Calculated properties

formula; space group; system; method; remark; net spin moment of the cell [μB]; largest spin moment on one atom [μB]
15R-SiC; -; point defect Mo_Si (site 5 of 5), 5% Mo substitution; DFT (PBEsol); doubtful: the cell isn't fully relaxed; 1.75; 0.835
Cu₂SiS₃; Cmc2₁, #36; point defect Cd_Cu, substituted fraction x = 1/12; DFT (r2SCAN); -; 1; 0.205
double perovskite TaAlSr₂O₆; Fm3̄m, #225; point defect Na_Ta, substituted fraction x = 1/4; DFT (PBEsol); doubtful: the moment doesn't fit the electron count, so bands are partly filled on this k-mesh; 2.889; 0.275
braggite (Pt₃PdS₄); -; point defect P_S, substituted fraction x = 1/16; DFT-LDA; doubtful; 0.001; 0.000
high-pressure clinoenstatite (MgSiO₃); -; point defect Fe_Si, 8.33% Fe substitution; optPBE-vdW; -; 3.999; 3.027
AcNa₂RbI₆; R3, #146; neutral point defect V_I (3-fold site), 30-atom supercell; r2SCAN+rVV10; -; 1; 0.133
beta-BeO; -; point defect As_Be, substituted fraction x = 1/16; DFT (r2SCAN); -; 0.999; 0.414
Al₅GaP₄As₂; Cm, #8; point defect Ge_P (site 4 of 4), substituted fraction x = 1/12; DFT (PBEsol); doubtful; 0.434; 0.070
InSiS₃; P3̄1m, #162; point defect Al_Si, substituted fraction x = 1/6; DFT-LDA; doubtful; 0.485; 0.065
Ti₃SiO₈; Pm, #6; neutral point defect V_Ti (site 1 of 3), 24-atom supercell; SCAN0; -; 2; 0.781
Ga₂B₄As₃Sb₃; P3m1, #156; neutral point defect As_B (site 2 of 4), 36-atom supercell; rSCAN; doubtful; 0.318; 0.020
La2TeH4; R-3m; P substituting for Te, 14.3% P; DFT (PBEsol); doubtful; 0.423; 0.193
CdBaP₂O₇; P1̄, #2; neutral point defect V_P (site 1 of 2), 44-atom supercell; DFT (PBEsol); -; 1; 0.307
Ag₂Ba₂Se₃; P1̄, #2; point defect Pb_Ag (site 2 of 2), substituted fraction x = 1/8; SCAN+rVV10; -; 1; 0.195
CoI2O6; P21; N substituting for O (site 1 of 6), 1 in 24; MS0; -; 13; 2.830
M-fergusonite NbLuO₄; -; point defect P_O (4-fold site), 3.12% P substitution; AM05; -; 1; 0.468